Computed values

Crystal & Symmetry & Case & Functional & Remark & Surface formation energy [J/m²] \\
\hline
La$_3$Pt$_2$CuIn$_3$ & No. 189 & (10$\bar{1}$0) slab, 13.3-Å-thick slab & SevenNet-l3i5 (machine-learned potential) & - & 0.7 \\
CoPt$_2$ & No. 63 & (001) slab, 3.8-Å-thick slab & DFT-LDA & doubtful: it includes the strain energy of another functional's geometry & 2.9 \\
PdNiCu & No. 107 & (110) slab, 3.7-Å-thick slab & HSE & doubtful: it includes the strain energy of another functional's geometry & 1.3 \\
ordered W$_{0.5}$Mo$_{0.5}$ & No. 129 & (100) slab, 6.7-Å-thick slab & MACE-MPA-0 (machine-learned potential) & - & 3.0 \\
BaRh$_2$B$_2$ & No. 139 & (101) slab, 7.3-Å-thick slab & r²SCAN & - & 1.4 \\
Ta$_2$Al & No. 140 & (101) slab, 9.9-Å-thick slab & PET-MAD-S 1.6 (machine-learned potential) & - & 2.7 \\
AgCuGa$_4$ & No. 123 & (101) slab, 10.2-Å-thick slab & r²SCAN+rVV10 & doubtful: it includes the strain energy of another functional's geometry & 1.0 \\
MoCoNi2Si5 & Imm2 & (010) surface, 5.7 Å film & r²SCAN+rVV10 & doubtful: it includes the strain energy of another functional's geometry & 2.0 \\